Computed values

PBEsol on r2SCAN+rVV10 geometries run on orthorhombic (Pca2_1) Hf0.5Zr0.5O2(001) ferroelectric capacitor with W(110) electrodes at zero bias, 8 cation planes thick, ordered alloy, bcc W strained to fit the film, abrupt single-domain model, polarization counted from cubic fluorite, with Al in place of all the outermost cations and 1/2 O removed for each outermost cation at its top interface (remark: not checked against measurements) finished: difference between the polarities in the two interfaces' mean electron barrier (polarized up minus down) = -0.60 eV, energy difference between the polarities (polarized up minus down) = -0.40 J/m²
PBEsol on r2SCAN+rVV10 geometries run on orthorhombic (Pca2_1) Hf0.5Zr0.5O2(111) ferroelectric capacitor with Ru(0001) electrodes at zero bias, 6 cation planes thick, ordered alloy, hcp Ru strained to fit the film, abrupt single-domain model, polarization counted from cubic fluorite, with Ta in place of all the outermost cations and 1/2 O added for each outermost cation at its top interface (remark: not checked against measurements) finished: difference between the polarities in the two interfaces' mean electron barrier (polarized up minus down) = -0.11 eV, energy difference between the polarities (polarized up minus down) = -0.48 J/m²